DFT results

Within rev-vdW-DF2//r2SCAN+rVV10, the reaction 1/2 I2(g) → I(surface) on initially clean Rh(100) after adsorption of 13.9 I atoms per nm² (cell area 1.15 nm²) (remark: r2SCAN+rVV10 missed its lab check; a rebuilt layer, which a real surface needn't reach; r2SCAN+rVV10's magnetism here may be an artefact) is found to have an integral reaction energy at this coverage, averaged from zero coverage of -1.26 eV and a mean energy change of the reaction on going from 10.5 nm⁻² to this coverage of -0.33 eV. The reaction HF(g) → F(surface) + 1/2 H2(g) on initially clean Au(100) after adsorption of 3.0 F atoms per nm² (cell area 1.34 nm²) was studied in rev-vdW-DF2//r2SCAN+rVV10 (remark: r2SCAN+rVV10 missed its lab check), where its integral reaction energy at this coverage, averaged from zero coverage equals 0.71 eV. The reaction 1/2 Br2(g) → Br(surface) on initially clean Pd(111) after adsorption of 7.6 Br atoms per nm² (cell area 0.79 nm²) was studied in RPBE//r2SCAN+rVV10 (remark: r2SCAN+rVV10 missed its lab check; a rebuilt layer, which a real surface needn't reach; its electronic state is in doubt; r2SCAN+rVV10's magnetism here may be an artefact), where its integral reaction energy at this coverage, averaged from zero coverage equals -0.78 eV and its mean energy change of the reaction on going from 5.1 nm⁻² to this coverage equals 0.07 eV. The reaction Cl(g) → Cl(surface) on initially clean Ru(10-10) after adsorption of 6.5 Cl atoms per nm² (cell area 0.92 nm²) was studied in RPBE//r2SCAN+rVV10 (remark: r2SCAN+rVV10 missed its lab check; r2SCAN+rVV10's magnetism here may be an artefact), where its integral reaction energy at this coverage, averaged from zero coverage equals -3.23 eV.